scalar-relativistic CCSD(T) predicts that the Sc + Cu system (two neutral atoms in free space) (lowest state found, referenced to the free atoms) (remark: not checked against measurements; less sure, as one determinant describes the pair poorly) has an interaction energy (0.25 Å apart) of 6844.9 eV, an interaction energy (1 Å apart) of 72.95 eV, an interaction energy (1.1 Å apart) of 45.75 eV, an interaction energy (1.2 Å apart) of 28.59 eV, an interaction energy (1.3 Å apart) of 17.92 eV and an interaction energy (1.4 Å apart) of 11.32 eV.
r2SCAN-D4//PBE0-D3(BJ) predicts that the gas-phase reaction SiH3Et → SiH4 + C2H4 (remark: not checked against measurements) has a reaction enthalpy at 298 K of 128.9 kJ/mol.
DD-RSH-CAM predicts that substitutional magnesium on the aluminum site (MgAl) in Al7 Ga1 N8 [#8] (ordered alloy, Wyckoff position 2a, coordinated by 4 N at an average distance of 1.90 Å) has a distance from the Mg atom to its nearest neighbour, N (charge 0) of 1.99 Å, a displacement of the Mg atom from the lattice site (charge 0) of 0.14 Å, a distance from the Mg atom to its nearest neighbour, N (charge -1) of 2.02 Å and a displacement of the Mg atom from the lattice site (charge -1) of 0.01 Å.
r2SCAN+rVV10 gives the band of the bend of OH bonded to Si (mixed with the motion of the slab's own bonds; Si-O stretch of OH bonded to Si; the 2nd highest in wavenumber of 3 such; one mode per cell) at the reacting site before the step O-H* + Si(nPr)(OMe)3 → O-Si(nPr)(OMe)2* + MeOH on amorphous SiO2 surface carrying 4.1 × 10¹⁴ OH/cm² (1.5 nm² per periodic cell) (remark: one small patch, and a learned potential made the glass; less sure, as it couples to atoms that were held) a share of the named motion in the band of 55 %.
RPBE predicts that Ca1 Ge2 Rh2 [#139] (remark: not checked against measurements) has a product ρλ of resistivity and mean free path (constant mean free path, along a) of 21.5 ×10⁻¹⁶ Ω m², a product ρλ of resistivity and mean free path (constant mean free path, along c) of 14.7 ×10⁻¹⁶ Ω m² and a product ρλ of resistivity and mean free path (constant mean free path, averaged over directions) of 18.6 ×10⁻¹⁶ Ω m².
r2SCAN molecular dynamics gives one impact of a neutral 8 eV He atom on bare (100) face of W (perpendicular impact on a slab at 0 K, lateral offsets of 0.53 Å from an uppermost W and 1.73 Å from W lying 1.5 Å below the top, depth positive below the highest host atom) (remark: one trajectory, not a mean) a depth of the projectile (at 0.7 fs) of -3.47 Å, a depth of the projectile (at 4 fs) of -2.82 Å, a depth of the projectile (at 7.3 fs) of -2.17 Å, a depth of the projectile (at 10.7 fs) of -1.52 Å, a depth of the projectile (at 13.8 fs) of -1.12 Å and a depth of the projectile (at 16.5 fs) of -1.19 Å.
PBEsol on r2SCAN+rVV10 geometries gives a free-standing ZrO2 slab (parent phase: monoclinic P21/c, orientation: (-101), cation layers: 8) (H2O adsorbed on both faces, 5 per 35 Å² on each) (remark: not checked against measurements) an energy relative to the bulk monoclinic (P21/c) phase and free H2O at 0 K of -261.5 meV per cation.
r2SCAN+rVV10 predicts that the reaction Hf-O + H2 → Hf-H + H-O of one molecule with one Hf-O bond in HfO2 in the amorphous state (for cleavage of one 1.92 Å bond selected for a low transition-state energy, where the attacked Hf has 7 O neighbors and the departing O has 2 Hf neighbors, with an Hf–O–Hf angle of 113°) (remark: a learned potential made the glass; other bonds change too; the attacked bond doesn't fully break; a higher saddle may lie on the way) has a zero-point correction to the transition-state energy (relative to the free gas and the empty glass) of 0.11 eV.
CCSD(T)//PBE0-D3(BJ) gives the gas-phase reaction WCl6 + HF → WFCl5 + HCl a reaction enthalpy at 298 K of -23.1 kJ/mol.
RPBE + harmonic transition-state theory on rescaled r2SCAN geometries and vibrations predicts that an extra O atom in amorphous Ti35Si22N43 (mean over cells, no tunneling) (remark: not checked against measurements; mostly host atoms move at a saddle, so the prefactor is poor; a site's energy may be too low, if the glass itself settled; a most stable site has a host atom moved to another place, and a lower one may have been missed; for H in metallic glasses such barriers are mostly above the measured ones; a learned potential made the glass; may be off by several orders of magnitude) has a log10 of the diffusivity in m²/s (25 °C) of -40.4, a log10 of the diffusivity in m²/s (100 °C) of -33.6 and a log10 of the diffusivity in m²/s (400 °C) of -21.5.
scalar-relativistic LDA gives the Br + Pd system (two neutral atoms in free space) (CM-frame energies, classical scattering off the repulsive wall of the lowest electronic state found) (remark: not checked against measurements) a momentum-transfer cross section (at 100 eV) of 4.47 Å², a momentum-transfer cross section (at 300 eV) of 2.94 Å², a momentum-transfer cross section (at 1000 eV) of 1.64 Å² and a momentum-transfer cross section (at 3000 eV) of 0.860 Å².
r2SCAN-D4//ωB97X-D3(BJ) predicts that the gas-phase dissociation CHCl2Br → CCl2Br + H (remark: not checked against measurements) has a bond dissociation energy at 0 K of 3.69 eV.
B2GP-PLYP-D3(BJ)//ωB97X-D3(BJ) gives the gas-phase dissociation MgCp(SMe) → MgCp + SMe (remark: not checked against measurements) a bond dissociation energy at 0 K of 3.23 eV.
HSE06 on r2SCAN geometries predicts that an O atom (of a hydroxyl; neighbours Ga at 1.96 Å (which has 5 O), Zn at 2.15 Å (5 O), In at 2.63 Å (4 O); H at 0.965 Å; 0.97 Å from the defect) at interstitial H (charge -1; as a hydroxyl; nearest metals Ga at 2.5 Å, Zn at 2.7 Å, In at 3.0 Å, In at 3.2 Å and Zn at 3.6 Å) in amorphous InGaZnO4 (remark: such values missed their lab check; a learned potential made the glass; metals trap two of the electrons, and in HSE06 such forms are almost never as stable as charge +1; includes a lasting rearrangement of the glass) has a quadrupole coupling C_Q of ¹⁷O of -7.53 MHz and a field-gradient asymmetry η of 0.61.
transition-state theory on rev-vdW-DF2//r2SCAN+rVV10 gives the reaction H* + H* → H2(g) (recombinative desorption) at facing atoms of two dimer rows (Si-H and Ge-H) on clean Si(001)-(2×1) apart from the reaction site (in-plane supercell area 2.36 nm²) (remark: r2SCAN+rVV10 missed its lab check on barriers; a bare dimer is flat rather than buckled in some state; a spin crossing wasn't calculated; a state with two lone dangling bonds may have a lower, spin-polarized form) a log10 of the rate constant of crossing the barrier in s⁻¹ (400 °C) of -0.3, a log10 of the rate constant of crossing the barrier in s⁻¹ (600 °C) of 2.9, a log10 of the rate constant of crossing the barrier in s⁻¹ (800 °C) of 4.9 and a log10 of the rate constant of crossing the barrier in s⁻¹ (1000 °C) of 6.2.
optB88-vdW//rev-vdW-DF2 gives the reaction CH3CH2CH2CH2* → CH3CH2CHCH2* + H* on Ru(0001) (remark: the same calculation in rev-vdW-DF2 missed its lab check) an activation barrier from the adsorbed reactant of 0.23 eV.